transition state of the gas-phase oxidative addition Cu(hfac) + N2H4 → Cu(hfac)(NH2)2, singlet path; hfac: hexafluoroacetylacetonate by ωB97X-D3(BJ) (remark: spin-contaminated) -> length of the breaking N–N bond 1.96 Å, Mayer BO (N-N, breaking) 0.59, distance between the Cu and N atoms of the bond being made 1.90 Å